DFT results

r²SCAN+U+rVV10 run on In2VCl5 [Imm2] finished: nearest neighbours (V–Cl) = 2.21 Å, nearest neighbours (In–Cl) = 3.08 Å
DFT-r2SCAN run on Sc8IrCu2 [C2/m] finished: states at the Fermi level per eV per atom of its element (Sc 3d) = 0.43, states at the Fermi level per eV per atom of its element (Ir 5d) = 0.11, states at the Fermi level per eV per atom of its element (Cu 3d) = 0.046
DFT-r2SCAN run on Mg2Zr7 [P-31m] finished: formation energy = 0.10 eV per atom
DFT-r2SCAN run on Hf2ZrIn3 [Cmmm] finished: interband ε2 (0.5 eV) = 27, interband ε2 (0.75 eV) = 19, interband ε2 (1 eV) = 13, interband ε2 (1.25 eV) = 15, interband ε2 (1.5 eV) = 20, interband ε2 (2 eV) = 18
DFT-r2SCAN run on Ba2VO2F5 [P-1] finished: elastic constant (C45) = 0.7 GPa, elastic constant (C46) = -3.2 GPa, elastic constant (C56) = 1.6 GPa
DFT-r2SCAN run on SrHg2O2Cl2 [P21/c] finished: hole mass (at 9° from c) = 2.7 m_e, hole mass (along b) = 5.2 m_e, hole mass (at 9° from the normal to the bc plane) = 30 m_e
r²SCAN+U run on MnSb2O6Te [C2/c] finished: mean Bader basin volume (Mn) = 11.1 Å³, mean Bader basin volume (Sb) = 19.1 Å³, mean Bader basin volume (O) = 13.7 Å³, mean Bader basin volume (Te) = 17.9 Å³
DFT-r2SCAN run on Sc3CoAg2 [Cmmm] finished: mean Bader charge (Sc) = 1.50 e, mean Bader charge (Co) = -1.58 e, mean Bader charge (Ag) = -1.46 e
DFT-r2SCAN run on ZrTi3Sb4 [R3], antimony-121 Mössbauer spectra finished: mean isomer shift against InSb = 0.74 mm/s
DFT-r2SCAN run on Ti4Mo3Pt [Pmmm] finished: mean Bader charge (Ti) = 1.20 e, mean Bader charge (Mo) = -0.98 e, mean Bader charge (Pt) = -1.87 e
DFT-r2SCAN run on Sc2VCo2 [C2/c] finished: states at the Fermi level per eV per atom of its element (Sc 3d) = 0.68, states at the Fermi level per eV per atom of its element (V 3d) = 1.27, states at the Fermi level per eV per atom of its element (Co 3d) = 0.47
r²SCAN+U run on Sr2YAlCr2O7 [Ima2] finished: mean Bader charge (Sr) = 1.60 e, mean Bader charge (Y) = 2.16 e, mean Bader charge (Al) = 2.54 e, mean Bader charge (Cr) = 1.36 e, mean Bader charge (O) = -1.52 e
DFT-r2SCAN run on Bi14WO24 [P1] finished: electrons per atom (filled shells, Bi 6s) = 1.7, band centre from the valence band top (filled shells, Bi 6s) = -8.00 eV, electrons per atom (filled shells, Bi 6p) = 1.4, band centre from the valence band top (filled shells, Bi 6p) = -3.21 eV, electrons per atom (filled shells, W 5d) = 3.2, band centre from the valence band top (filled shells, W 5d) = -4.54 eV
DFT-r2SCAN run on SrUO2(SeO3)2 [P-1] finished: elastic constant (C44) = 18.9 GPa, elastic constant (C55) = 34.5 GPa, elastic constant (C66) = 19.1 GPa, elastic constant (C14) = 1.3 GPa, elastic constant (C15) = 11.9 GPa, elastic constant (C16) = -5.2 GPa
DFT-r2SCAN run on Mo8Mn [I4/mmm] finished: log moment slope with log volume = 2.35, hydrostatic bulk modulus = 239 GPa
DFT-r2SCAN run on Sc2MnGe2 [C2/m] finished: log moment slope with log volume = 0.78, hydrostatic bulk modulus = 93.7 GPa
DFT-r2SCAN run on Sc8Ru2In [Imm2] finished: resistivity times mean free path along worst axis = 63.0 ×10⁻¹⁶ Ω m²
DFT-r2SCAN run on TiMoNi14 [P4/mmm] finished: formation energy = -0.09 eV per atom
DFT-r2SCAN run on Y8Cu2S [C2/m] finished: log moment slope with log volume = -0.34, hydrostatic bulk modulus = 50.2 GPa
r²SCAN+rVV10 run on Ba8P3NBr4 [R-3m] finished: energy above hull = 36 meV/atom, cohesive energy = 4.17 eV/atom, density = 4.53 g/cm³
DFT-r2SCAN run on SmPt4In [F-43m] finished: interband ε2 (0.5 eV) = 64, interband ε2 (0.75 eV) = 48, interband ε2 (1 eV) = 26, interband ε2 (1.25 eV) = 31, interband ε2 (1.5 eV) = 25, interband ε2 (2 eV) = 28
DFT-r2SCAN run on Sc3Zr2 [C2/c] finished: states at the Fermi level = 1.40 per eV per atom
DFT-r2SCAN run on Sc5Ga2Al [I4/mcm] finished: bulk modulus = 74 GPa
DFT-r2SCAN run on MoMn2P12 [C2/c] finished: electron density of states mass = 2.1 m_e, effective density of conduction states at 300 K = 7.8e+19 per cm³, distance to the next conduction band = 0.61 eV, hole mass = 3.8 m_e, hole density of states mass = 4.9 m_e, effective density of valence states at 300 K = 2.7e+20 per cm³